{"compound": "S6Se2VW3", "space_group": "Imm2, orthorhombic", "system": "point defect As_{S} (next to 3 W), 1 of 12 replaced", "method": "rVV10", "substitution energy [eV]": 2.24}
{"compound": "RhNbO4", "space_group": "P2/c", "system": "(001) surface, 12.8 Å film", "method": "MACE-MPA-0 (machine-learned potential)", "surface energy [J/m2]": 0.99}
{"compound": "Ru2Ni3Cu2", "space_group": "R3m", "system": "(11-20) surface, 3.9 Å film", "method": "r2SCAN meta-GGA", "remark": "doubtful", "surface energy [J/m2]": 2.32}
{"compound": "tungsten ruthenium nickel silicide WRuNiSi3", "space_group": "R3m, rhombohedral", "system": "(11-20) facet, film thickness 3.9 Å", "method": "BEEF-vdW", "density of states within about 0.2 eV of the Fermi level [states/eV per atom]": 0.769}
{"compound": "titanium vanadium oxide TiVO4", "space_group": "Pnc2, orthorhombic", "system": "neutral point defect Va_{O} (next to 1 Ti and 2 V), 24-atom host supercell", "method": "r2SCAN meta-GGA", "mean outward shift of the defect site's first shell of neighbours [Å]": 0.199, "largest shift of a host atom [Å]": 0.298}
{"compound": "manganese titanium oxide MnTi2O4", "space_group": "I4_1/amd, tetragonal", "system": "neutral point defect Vac_{Ti}, 28-atom host supercell", "method": "r2SCAN meta-GGA", "density of states within about 0.4 eV of the Fermi level [states/eV per atom]": 0.347, "spin polarisation near the Fermi level [%]": 61.51, "net spin moment of the cell [μB]": 23.85, "largest spin moment on one atom [μB]": 4.380}
{"compound": "Al6PSb5", "space_group": "Pmm2, orthorhombic", "method": "DFT (PBEsol)", "hole mass (harmonic mean over directions) [m_e]": 0.278}
{"compound": "Mg8YAg4 intermetallic", "space_group": "C2/m, monoclinic", "system": "neutral point defect Mg_{Ag}, 26-atom host supercell", "method": "r2SCAN meta-GGA", "density of states within about 0.4 eV of the Fermi level [states/eV per atom]": 0.466}
{"compound": "M-YTaO4", "space_group": "C2/c", "system": "Ru substituting for Ta, 1 in 4", "method": "HSE06 hybrid DFT", "remark": "doubtful: it includes the strain energy of another functional's geometry", "substitution energy [eV]": 7.97}
{"compound": "Mg2Ir5AlB2", "space_group": "P4/mbm", "system": "neutral Mg-on-Al antisite, 40-atom cell", "method": "r²SCAN+SOC", "density of states within about 0.4 eV of the Fermi level [states/eV per atom]": 0.311}
{"compound": "Cu2F2SSeSr2", "space_group": "P4mm, tetragonal", "system": "neutral point defect S_{Cu}, 32-atom host supercell", "method": "r2SCAN meta-GGA", "net spin moment of the cell [μB]": 1, "largest spin moment on one atom [μB]": 0.145}
{"compound": "hafnium vanadium carbide Hf4VC5", "space_group": "I4/mmm, tetragonal", "method": "HSE06 hybrid DFT", "calculated band gap [eV]": 0.00}
{"compound": "Al2AsGa4PSb4", "space_group": "P1, triclinic", "method": "HSE06 hybrid DFT", "mean distance from Sb to its 4 nearest neighbours [Å]": 2.648}
{"compound": "NiAg11Sn4 intermetallic", "space_group": "Pmm2, orthorhombic", "system": "point defect Bi_{Sn} (site 1 of 4), 1 of 8 replaced", "method": "MACE-MPA-0 (machine-learned potential)", "substitution energy [eV]": 0.34}
{"compound": "As2BaGe2", "space_group": "P4_2mc, tetragonal", "system": "point defect Te_{As}, 1 of 16 replaced", "method": "HSE06 hybrid DFT", "calculated widest gap near the Fermi level [eV]": 0.611, "calculated gap between filled and empty levels [eV]": 0.000}
{"compound": "AsRh2SiSr", "space_group": "I4mm, tetragonal", "system": "(100) facet, film thickness 6.2 Å", "method": "DFT (PBEsol)", "surface energy [J/m2]": 1.36}
{"compound": "Au3Cu", "space_group": "P63/mmc", "system": "(0001) surface, 11.7 Å film", "method": "r2SCAN meta-GGA", "work function [eV]": 5.19}
{"compound": "cesium thallium niobium telluride CsTl2NbTe4", "space_group": "I-42m, tetragonal", "system": "(100) facet, film thickness 8.2 Å", "method": "HSE06 hybrid DFT", "electron affinity [eV]": 3.57}
{"compound": "barium scandium zirconium oxide Ba3Sc2ZrO9", "space_group": "P-3m1, trigonal", "system": "neutral point defect Vac_{O} (next to 2 Sc), 30-atom host supercell", "method": "OFR2", "density of states within about 0.4 eV of the Fermi level [states/eV per atom]": 0.596}
{"compound": "CaCl6SbTl", "space_group": "P312, trigonal", "system": "neutral point defect Vac_{Cl}, 27-atom host supercell", "method": "DFT (PBEsol)", "remark": "doubtful", "calculated widest gap near the Fermi level [eV]": 1.459}
{"compound": "lithium hexafluorotitanate", "space_group": "P-31m, trigonal", "method": "SevenNet-0 (machine-learned potential)", "elastic constant C44 [GPa]": 31.53, "Poisson's ratio (Hill average)": 0.263}
{"compound": "VPt3Zn2 intermetallic", "space_group": "P4/mmm, tetragonal", "method": "DFT (PBEsol)", "volume [Å³/atom]": 13.9}
{"compound": "HfPd5Cu2", "space_group": "I4/mmm", "method": "r2SCAN meta-GGA", "formation energy [eV/atom]": -0.52}
{"compound": "YAuAl", "space_group": "Pnma", "method": "HSE06 hybrid DFT", "remark": "doubtful: it includes the strain energy of another functional's geometry", "formation energy [eV/atom]": -0.89}
{"compound": "Ba2PtPd intermetallic", "space_group": "P2_1/m, monoclinic", "system": "(010) facet, film thickness 9.2 Å", "method": "HSE06 hybrid DFT", "remark": "doubtful: it includes the strain energy of another functional's geometry", "surface energy [J/m2]": 0.56}
{"compound": "chromium molybdenum boride CrMo3B4", "space_group": "Cm, monoclinic", "method": "DFT (PBEsol)", "volume [Å³/atom]": 9.7}
{"compound": "yttrium zirconium germanide YZrGe", "space_group": "I4/mmm, tetragonal", "system": "point defect Al_{Ge}, 1 of 10 replaced", "method": "DFT (PBEsol)", "substitution energy [eV]": 1.55}
{"compound": "NbRu2Zn intermetallic", "space_group": "Immm, orthorhombic", "method": "DFT (PBEsol)", "bulk modulus [GPa]": 242}
{"compound": "WRh8 intermetallic", "space_group": "I4/mmm, tetragonal", "system": "(110) facet, film thickness 11.4 Å", "method": "HSE06 hybrid DFT", "calculated band gap [eV]": 0.00}
{"compound": "CoCl3", "space_group": "C2/m", "system": "sheet, 2 layers", "method": "r²SCAN+rVV10", "remark": "doubtful", "hole mass (harmonic mean over directions) [m_e]": 3.040}
{"compound": "tetragonal YOCl", "space_group": "P4/nmm", "system": "(100) surface, 9.7 Å film", "method": "DFT-LDA", "calculated band gap [eV]": 4.18}
{"compound": "Al5InP4Sb2", "space_group": "P1, triclinic", "system": "point defect As_{P} (site 2 of 4), 1 of 12 replaced", "method": "r2SCAN meta-GGA", "lattice constant a [Å]": 4.075, "lattice constant b [Å]": 8.190, "lattice constant c [Å]": 9.139, "mean distance from the doped site to its 4 nearest neighbours [Å]": 2.516, "change in volume per atom [%]": 0.587}